ThCr2Si2-type LaCo2P2 (I4/mmm), (101) surface, 10.6 Å film / GGA-PBE (remark: doubtful: it includes the strain energy of another functional's geometry) / E_surf 1.4 J/m²
(010) monoclinic Ge1 N4 Si2 surface (P21/m), 4.5 Å film / GGA-PBE (remark: doubtful: it includes the strain energy of another functional's geometry) / E_surf 2.5 J/m²
(110) tetragonal Nb1 P1 surface (I41md), 3.5 Å film / PET-MAD-S 1.6 (machine-learned potential) / E_surf 2.2 J/m²
Y2O3 (R-3c), (0001) surface, 5.1 Å film / r²SCAN (remark: doubtful: it includes the strain energy of another functional's geometry) / E_surf 1.5 J/m² [measured: Y2O3 (cubic, Ia-3): mean surface energy 1.66 J/m² (surface enthalpy)]
(010) monoclinic C6 Ge2 Si1 Sn3 surface (Cm), 10.2 Å film / GGA-PBE / E_surf 1.8 J/m²
(100) tetragonal Co2 Ir1 Pt1 surface (I-4m2), 5.5 Å film / GGA-PBE (remark: doubtful: it includes the strain energy of another functional's geometry) / E_surf 2.7 J/m²
(110) half-Heusler TiPtGe surface (F-43m), 10.5 Å film / PET-OMAD-S (machine-learned potential) / E_surf 2.0 J/m²
NaTl (Fd-3m), (001) surface, 13.4 Å film / PET-OMat-S (machine-learned potential) / E_surf 0.3 J/m²
(100) tetragonal SrTiO3 surface (I4/mcm), 11.0 Å film / GGA-PBEsol / E_surf 1.1 J/m²
SnGeO4 (P21/c), (010) surface, 4.9 Å film / GGA-PBEsol / E_surf 1.3 J/m²
zinc-blende CdS (F-43m), (110) surface, 4.2 Å film / PET-MAD-S 1.6+D3(BJ) (machine-learned potential) / E_surf 0.5 J/m²
Ba2AgSb (Fm-3m), (110) surface, 14.8 Å film / PET-MAD-S 1.6 (machine-learned potential) / E_surf 0.5 J/m²